DFT results

Q: What does r²SCAN give for a phosphorus dopant on a silicon site complexed with an interstitial fluorine atom in 4H-SiC (No. 186) (4H polytype, charge 0, on the Si site with 4 C at 1.88 to 1.89 Å, atom: P with 4 C at 1.82 to 1.85 Å, part of the defect)?
A: The net Bader charge on P in the ground state is 2.16 e.